Simulation summary

r2SCAN+U run on TaSn₈Ti₂GaO₁₆ in #21 finished: magnetic moment = 0.00 Bohr magnetons per atom
DFT (PBEsol) run on AuPt₆PdZr₂ in #12 finished: magnetic moment = 0.00 Bohr magnetons per atom
r2SCAN meta-GGA run on VTiB₃ in #51 finished: magnetic moment = 0.00 Bohr magnetons per atom
r2SCAN meta-GGA run on Nb₁₆Ca₆TlRbO₃₂ in #1 finished: magnetic moment = 0.00 Bohr magnetons per atom
r2SCAN meta-GGA run on W₂Ta₅C₅ in #139 finished: magnetic moment = 0.00 Bohr magnetons per atom
r2SCAN meta-GGA run on S phase (Al₂CuMg) finished: magnetic moment = 0.00 Bohr magnetons per atom
r2SCAN meta-GGA run on PbHfB in #164 finished: magnetic moment = 0.00 Bohr magnetons per atom
r2SCAN meta-GGA run on Co₃FeMn₂Si₂ in #224 finished: magnetic moment = 1.12 Bohr magnetons per atom
HSE06 hybrid DFT run on LiRbO in #129 finished: magnetic moment = 0.00 Bohr magnetons per atom
r2SCAN+rVV10 run on Ba2AlHF6 in Pnma finished: magnetic moment = 0.00 Bohr magnetons per atom
HSE06 hybrid DFT run on YLaS₃ in #73 finished: magnetic moment = 0.00 Bohr magnetons per atom
r2SCAN meta-GGA run on VCr₂FeMgLiO₈ in #12 (remark: the magnetic order is undecided) finished: magnetic moment = 0.00 Bohr magnetons per atom
HSEsol run on Al₂Mg₂Ba₂Li₂GeSiN₈ in #81 finished: magnetic moment = 0.00 Bohr magnetons per atom
r2SCAN meta-GGA run on Rh₂Mn₂Sb in #115 finished: magnetic moment = 1.04 Bohr magnetons per atom
r2SCAN meta-GGA run on B31 RhSi finished: magnetic moment = 0.00 Bohr magnetons per atom
r2SCAN meta-GGA run on Hf₆N₂Po in #20 finished: magnetic moment = 0.00 Bohr magnetons per atom